Task: estimate the HSE06 with spin–orbit coupling result for the In0.3125Ga0.6875As0.75Sb0.25/In0.25Al0.75As0.75Sb0.25 heterojunction, coherently strained to (001)-oriented InP.
Answer: barrier height for electrons going from In0.3125Ga0.6875As0.75Sb0.25 to In0.25Al0.75As0.75Sb0.25 0.736 eV, barrier height for holes going from In0.3125Ga0.6875As0.75Sb0.25 to In0.25Al0.75As0.75Sb0.25 0.358 eV, theoretical band gap of In0.3125Ga0.6875As0.75Sb0.25 0.495 eV and theoretical band gap of In0.25Al0.75As0.75Sb0.25 1.59 eV

Q: What does HSE06 with spin–orbit coupling give for the MgSe/MgS heterojunction, coherently strained to (001)-oriented CdS0.965Se0.035?
A: The barrier height for electrons going from MgSe to MgS is 0.178 eV, the barrier height for holes going from MgSe to MgS is 0.585 eV, the theoretical band gap of MgSe is 3.53 eV and the theoretical band gap of MgS is 4.29 eV.

Q: What does HSE06 with spin–orbit coupling give for the Sn0.09375Ge0.90625/Sn0.03125Si0.96875 heterojunction, coherently strained to (001)-oriented Si0.71875Ge0.28125?
A: The barrier height for electrons going from Sn0.09375Ge0.90625 to Sn0.03125Si0.96875 is -0.435 eV, the barrier height for holes going from Sn0.09375Ge0.90625 to Sn0.03125Si0.96875 is 1.07 eV, the theoretical band gap of Sn0.09375Ge0.90625 is 0.329 eV and the theoretical band gap of Sn0.03125Si0.96875 is 0.963 eV.

Q: What does HSE06 with spin–orbit coupling give for the In0.3125Ga0.6875As0.1875Sb0.8125/Ga0.25Al0.75Sb heterojunction, coherently strained to (001)-oriented GaSb?
A: The barrier height for electrons going from In0.3125Ga0.6875As0.1875Sb0.8125 to Ga0.25Al0.75Sb is 0.774 eV, the barrier height for holes going from In0.3125Ga0.6875As0.1875Sb0.8125 to Ga0.25Al0.75Sb is 0.284 eV, the theoretical band gap of In0.3125Ga0.6875As0.1875Sb0.8125 is 0.292 eV and the theoretical band gap of Ga0.25Al0.75Sb is 1.35 eV.

Q: What does HSE06 with spin–orbit coupling give for the In0.625Al0.0625Ga0.3125As/Al0.4375In0.5625P heterojunction, coherently strained to (001)-oriented InP?
A: The barrier height for electrons going from In0.625Al0.0625Ga0.3125As to Al0.4375In0.5625P is 0.687 eV, the barrier height for holes going from In0.625Al0.0625Ga0.3125As to Al0.4375In0.5625P is 0.522 eV, the theoretical band gap of In0.625Al0.0625Ga0.3125As is 0.630 eV and the theoretical band gap of Al0.4375In0.5625P is 1.84 eV.

Q: What does HSE06 with spin–orbit coupling give for the GaSb0.8125P0.1875/Al0.75In0.25P heterojunction, coherently strained to (110)-oriented In0.27Ga0.73As?
A: The barrier height for electrons going from GaSb0.8125P0.1875 to Al0.75In0.25P is -0.0602 eV, the barrier height for holes going from GaSb0.8125P0.1875 to Al0.75In0.25P is 1.50 eV, the theoretical band gap of GaSb0.8125P0.1875 is 0.533 eV and the theoretical band gap of Al0.75In0.25P is 1.97 eV.

Q: What does HSE06 with spin–orbit coupling give for In0.5Al0.5As/In0.125Ga0.875As0.125Sb0.875 on InP(001)?
A: The barrier height for electrons going from In0.5Al0.5As to In0.125Ga0.875As0.125Sb0.875 is 0.202 eV, the barrier height for holes going from In0.5Al0.5As to In0.125Ga0.875As0.125Sb0.875 is -1.11 eV, the theoretical band gap of In0.5Al0.5As is 1.43 eV and the theoretical band gap of In0.125Ga0.875As0.125Sb0.875 is 0.517 eV.

Task: estimate the HSE06 with spin–orbit coupling result for Zn0.5Cd0.5Se/Cd0.375Mg0.625S0.3125Se0.6875 on InP(001).
Answer: barrier height for electrons going from Zn0.5Cd0.5Se to Cd0.375Mg0.625S0.3125Se0.6875 0.405 eV, barrier height for holes going from Zn0.5Cd0.5Se to Cd0.375Mg0.625S0.3125Se0.6875 0.599 eV, theoretical band gap of Zn0.5Cd0.5Se 1.75 eV and theoretical band gap of Cd0.375Mg0.625S0.3125Se0.6875 2.75 eV

Task: estimate the a dielectric-dependent hybrid with spin–orbit coupling result for the SrSnO3/BiInO3 heterojunction, coherently strained to (001)-oriented LaInO3 (remark: this method failed a lab check: barrier for electrons).
Answer: barrier height for electrons going from SrSnO3 to BiInO3 0.692 eV

Q: What does HSE06 with spin–orbit coupling give for In0.375Ga0.625As0.3125Sb0.6875/In0.25Al0.75As0.75Sb0.25 on In0.625Al0.375As(001)?
A: The barrier height for electrons going from In0.375Ga0.625As0.3125Sb0.6875 to In0.25Al0.75As0.75Sb0.25 is 0.410 eV, the barrier height for holes going from In0.375Ga0.625As0.3125Sb0.6875 to In0.25Al0.75As0.75Sb0.25 is 0.749 eV, the theoretical band gap of In0.375Ga0.625As0.3125Sb0.6875 is 0.371 eV and the theoretical band gap of In0.25Al0.75As0.75Sb0.25 is 1.53 eV.

Q: What does HSE06 with spin–orbit coupling give for Ge0.875Sn0.125/Si0.3125Ge0.6875 on Si0.375Ge0.625(001)?
A: The barrier height for electrons going from Ge0.875Sn0.125 to Si0.3125Ge0.6875 is 0.0429 eV, the barrier height for holes going from Ge0.875Sn0.125 to Si0.3125Ge0.6875 is 0.580 eV and the theoretical band gap of Si0.3125Ge0.6875 is 0.944 eV.

Task: estimate the HSE06 with spin–orbit coupling result for the InP0.5625As0.4375/InP0.75As0.25 heterojunction, coherently strained to (001)-oriented InP.
Answer: barrier height for electrons going from InP0.5625As0.4375 to InP0.75As0.25 0.0838 eV, barrier height for holes going from InP0.5625As0.4375 to InP0.75As0.25 0.113 eV, theoretical band gap of InP0.5625As0.4375 0.896 eV and theoretical band gap of InP0.75As0.25 1.09 eV

Q: What does HSE06 with spin–orbit coupling give for the GaSb0.5As0.5/AlAs heterojunction, coherently strained to (001)-oriented In0.375Ga0.625As?
A: The barrier height for electrons going from GaSb0.5As0.5 to AlAs is 0.0143 eV, the barrier height for holes going from GaSb0.5As0.5 to AlAs is 0.946 eV, the theoretical band gap of GaSb0.5As0.5 is 0.793 eV and the theoretical band gap of AlAs is 1.75 eV.

Task: estimate the a dielectric-dependent hybrid with spin–orbit coupling result for the NaSbO3/AgNb0.5Ta0.5O3 heterojunction, coherently strained to (001)-oriented LSAT (remark: this method failed a lab check: barrier for electrons).
Answer: barrier height for electrons going from NaSbO3 to AgNb0.5Ta0.5O3 0.612 eV

Q: What does HSE06 with spin–orbit coupling give for the In0.4375Ga0.5625As0.4375Sb0.5625/Al0.75In0.25Sb heterojunction, coherently strained to (001)-oriented InAs?
A: The barrier height for electrons going from In0.4375Ga0.5625As0.4375Sb0.5625 to Al0.75In0.25Sb is 0.897 eV, the barrier height for holes going from In0.4375Ga0.5625As0.4375Sb0.5625 to Al0.75In0.25Sb is 0.0222 eV, the theoretical band gap of In0.4375Ga0.5625As0.4375Sb0.5625 is 0.307 eV and the theoretical band gap of Al0.75In0.25Sb is 1.23 eV.

Q: What does HSE06 with spin–orbit coupling give for the GaSb0.5P0.5/AlP heterojunction, coherently strained to (001)-oriented GaAs0.61P0.39?
A: The barrier height for electrons going from GaSb0.5P0.5 to AlP is -0.557 eV and the theoretical band gap of AlP is 2.05 eV.

Q: What does HSE06 with spin–orbit coupling give for the Ga0.0625In0.9375As/In0.625Al0.375As0.25P0.75 heterojunction, coherently strained to (001)-oriented AlAs0.375Sb0.625?
A: The barrier height for electrons going from Ga0.0625In0.9375As to In0.625Al0.375As0.25P0.75 is 0.821 eV, the barrier height for holes going from Ga0.0625In0.9375As to In0.625Al0.375As0.25P0.75 is 0.380 eV, the theoretical band gap of Ga0.0625In0.9375As is 0.334 eV and the theoretical band gap of In0.625Al0.375As0.25P0.75 is 1.53 eV.

Task: estimate the HSE06 with spin–orbit coupling result for Hg0.5Zn0.5Se/In0.4375Al0.5625P on In0.25Ga0.75As(110) (remark: this method failed a lab check: barrier for electrons).
Answer: barrier height for electrons going from Hg0.5Zn0.5Se to In0.4375Al0.5625P 1.03 eV

Q: What does a dielectric-dependent hybrid with spin–orbit coupling give for the AgNbO3/SrHfO3 heterojunction, coherently strained to (001)-oriented NdScO3 (remark: this method failed a lab check: barrier for electrons)?
A: The barrier height for electrons going from AgNbO3 to SrHfO3 is 2.83 eV.

Task: estimate the HSE06 with spin–orbit coupling result for the Si0.75Ge0.125Sn0.125/Si heterojunction, coherently strained to (001)-oriented Si.
Answer: barrier height for electrons going from Si0.75Ge0.125Sn0.125 to Si -0.00400 eV, barrier height for holes going from Si0.75Ge0.125Sn0.125 to Si 0.597 eV, theoretical band gap of Si0.75Ge0.125Sn0.125 0.530 eV and theoretical band gap of Si 1.12 eV

Q: What does HSE06 with spin–orbit coupling give for the Sn0.125Ge0.875/Ge0.5625Si0.4375 heterojunction, coherently strained to (001)-oriented Ge0.5625Si0.4375?
A: The barrier height for electrons going from Sn0.125Ge0.875 to Ge0.5625Si0.4375 is -0.0739 eV, the barrier height for holes going from Sn0.125Ge0.875 to Ge0.5625Si0.4375 is 0.714 eV and the theoretical band gap of Ge0.5625Si0.4375 is 0.958 eV.

Q: What does HSE06 with spin–orbit coupling give for the Ge0.9375Si0.0625/Si heterojunction, coherently strained to (001)-oriented Si0.375Ge0.625?
A: The barrier height for electrons going from Ge0.9375Si0.0625 to Si is -0.714 eV, the barrier height for holes going from Ge0.9375Si0.0625 to Si is 0.656 eV, the theoretical band gap of Ge0.9375Si0.0625 is 0.769 eV and the theoretical band gap of Si is 0.711 eV.

Q: What does HSE06 with spin–orbit coupling give for the Ge0.9375Si0.0625/Ge0.125Si0.875 heterojunction, coherently strained to (001)-oriented Si0.375Ge0.625?
A: The barrier height for electrons going from Ge0.9375Si0.0625 to Ge0.125Si0.875 is -0.616 eV, the barrier height for holes going from Ge0.9375Si0.0625 to Ge0.125Si0.875 is 0.596 eV, the theoretical band gap of Ge0.9375Si0.0625 is 0.769 eV and the theoretical band gap of Ge0.125Si0.875 is 0.750 eV.

Q: What does HSE06 with spin–orbit coupling give for the In0.125Al0.6875Ga0.1875N/Ga0.75In0.25N heterojunction, coherently strained to (0001)-oriented In0.1875Ga0.8125N?
A: The barrier height for electrons going from In0.125Al0.6875Ga0.1875N to Ga0.75In0.25N is -0.963 eV and the theoretical band gap of Ga0.75In0.25N is 2.28 eV.